Calculated properties

near-interface H interstitial at coherently strained In0.5Ga0.5P on GaAs(001), 0.4 Å into the GaAs from interface 1, bonded to 1 P at charge +1, bonded to 1 Ga at charge -1 by HSE06 (remark: one site in one model; a metastable level; its depth differs with its charge; this method missed its lab check) → thermodynamic charge-state transition energy (0/-1) from the valence band top of GaAs 0.50 eV, CTL (0/-1) depth below the GaAs CBM 0.74 eV, thermodynamic charge-state transition energy (0/-1) from the valence band top of In0.5Ga0.5P 0.86 eV, CTL (0/-1) depth below the In0.5Ga0.5P CBM 0.90 eV
a Ga vacancy near the interface of HfO2 on GaAs(110), 1.1 Å into the GaAs from interface 2, the lower (110) face of GaAs against HfO2, at a site bonded to 3 As + 1 O by HSE06 (remark: one site in one model; the defect moves or rebonds away from this site; this method missed its lab check) → thermodynamic charge-state transition energy (0/-1) from the valence band top of GaAs 0.08 eV, CTL (0/-1) depth below the GaAs CBM 1.17 eV, ε(0/-1) − E_VBM, a-HfO2 3.19 eV, CTL (0/-1) depth below the a-HfO2 CBM 2.37 eV
V_As–F complex near the interface of Al2O3 with As-terminated GaAs(001), 0.7 Å into the GaAs from interface 1, the upper As-terminated (001) face of GaAs against Al2O3 by HISS (remark: one site in one model; one charge is only metastable; its depth differs with its charge; the same calculation in HSE06 missed its lab check) → thermodynamic charge-state transition energy (+2/0) from the valence band top of GaAs -0.02 eV, thermodynamic charge-state transition energy (+1/0) from the valence band top of GaAs -0.82 eV